Calculated properties

formula  space group  system  functional  remark  energy of substitution [eV]
In2PdHf6  P-62m  point defect Sn(In), 1 in 6  DFT-LDA  doubtful: it includes the strain energy of another functional's geometry  -0.83